First-principles data

crystal	space group	case	functional	remark	result
monoclinic Ge3Sn2SiN8	#6	+3% uniaxial strain along [100], other dimensions held	PBEsol+D3(BJ)	doubtful	direction-averaged hole mass mh (harmonic mean) 3.394 m_e
monoclinic HfTi3O8	#6	+1% biaxial strain in the (001) plane	PET-OMAD-S (machine-learned potential)	-	mean atomic volume 18 Å³/atom
In2GaAlAs4	Pm	+1.5% biaxial strain in the (100) plane	DFT-PBE	-	cell length a 6.888 angstrom; b 4.271 angstrom; lattice constant c 7.382 angstrom; volumetric mass density 4.787 g/cm^3; mean NN distance 2.551 angstrom; d_min(Al–first shell) 2.488 angstrom
hexagonal TaNbCo6	#187	+1.2% biaxial strain in the (0001) plane	PET-MAD-S 1.6 (machine-learned potential)	-	E(ε) − E(0) 4.785 meV per atom; ⟨σ∥⟩ (tension positive) 5.334 GPa
rhombohedral Cd3ZnS2Se2	#160	-1.5% biaxial strain in the (11-20) plane	DFT-PBEsol	-	CBM effective mass 0.09 m_e
Al4PAs3	P-4m2	-	PBE+D3(BJ)	-	mean atomic volume 22 Å³/atom
GaTe	-	2D sheet, -1% biaxial strain in its plane	DFT-PBEsol	-	mean NN distance 2.540 angstrom; vertical height h between the lowest and highest atoms 5.506 angstrom; d_min(Ga–first shell) 2.418 angstrom; longest Ga bond length in the first coordination shell 2.671 angstrom
TlTaO4	Cmc21	-	DFT-PBE	-	CBM effective mass 0.37 m_e